DFT results

Compound  Symmetry  System  Functional  Remark  Result
(111)-oriented cubic Laves phase HoPt2 surface  -  outermost layer a half layer of Pt, subsurface Ho  r2SCAN  -  tensile surface stress averaged over directions 1.6 N/m
double perovskite Ba2ZnMoO6  -  Zn on the Ba site  DD-RSH-CAM  -  transition level above valence band (+2/0) 1.62 eV; transition level below conduction band (+2/0) 2.89 eV; transition level above valence band (0/-1) 3.96 eV; transition level below conduction band (0/-1) 0.54 eV
(102)-oriented EuBi2O4I surface  P4/mmm  outermost layer O, subsurface O and EuBi2I, from the bulk band edges  HSE06  -  ionization potential 6.15 eV
NaDySe2  R-3m  Dy vacancy, in the growth that favours it most  r2SCAN+rVV10 with HSE06 band edges  further charges may be stable  formation energy with Fermi level at valence band top (charge +3) 1.59 eV; formation energy with Fermi level at valence band top (charge +2) 1.75 eV; formation energy with Fermi level at valence band top (charge +1) 1.94 eV; formation energy with Fermi level at valence band top (charge -1) 3.68 eV; formation energy with Fermi level at valence band top (charge -2) 4.29 eV; formation energy with Fermi level at valence band top (charge -3) 5.49 eV
TlIn2Sn2Cl7  C2/m  -  r2SCAN+rVV10  -  energy of formation -1.09 eV per atom
Ba2GeO4  P21/c  (010) surface, ending in half a plane of Ba2O2 over Ba, 2 O, GeO, GeO, 2 O, Ba and Ba2O2  r2SCAN  -  tensile surface stress averaged over directions 0.7 N/m
Sr10Al4Si6O  Immm  (001) surface, ending in 2 Sr over Sr  r2SCAN  -  surface energy 0.46 J/m²
Li5ReO6  C2/m  Zn-for-Li substitution, site 4g at 0 0.32 0  r2SCAN with HSE06 band edges  further charges may be stable  unpaired electrons (charge +1) 0.00; unpaired electrons (charge 0) 1